Formula & Space group & System & Theory & Remark & Result \\
\hline
monoclinic HfO2 & P21/c & Sn on Hf's site, charge +1, spin 1/2, about C1 symmetry, nucleus: O with 1 Sn at 2.03 Å and 2 Hf at 2.05 to 2.15 Å, 2.73 Å from the atom with the most spin & r²SCAN on HSE06 geometries & in a test radical the isotropic part was over 25% off the all-electron value & isotropic ¹⁷O hyperfine constant A$_{iso}$ -5.68 MHz; electron–nuclear dipolar coupling constant T for ¹⁷O (A∥ = A$_{iso}$ + 2T) -7.19 MHz \\
alpha-quartz SiO2 & P3221 & As on Si's site next to Mg on Si's site, charge 0, spin 1/2, about C1 symmetry, nucleus: O with 1 Si at 1.61 Å and 1 Mg at 1.90 Å, with the most spin & PBEsol on HSE06 geometries & HSE06, which gave the structure, may spread the hole too far & isotropic ¹⁷O hyperfine constant A$_{iso}$ -15.5 MHz; electron–nuclear dipolar coupling constant T for ¹⁷O (A∥ = A$_{iso}$ + 2T) -69.8 MHz; ¹⁷O NQCC -6.95 MHz; Voronoi atomic spin population ρ 0.467 electrons \\